compound, space group, method, Pt 5d electron count per atom (filled states), Pt 5d-band center vs. E_F (occupied states) [eV], In 5s electron count per atom (filled states), In 5s-band center vs. E_F (occupied states) [eV], In 5p electron count per atom (filled states), In 5p-band center vs. E_F (occupied states) [eV]
CaPtIn4, Cmcm, r²SCAN, 9.1, -3.51, 1.2, -5.56, 2.2, -3.15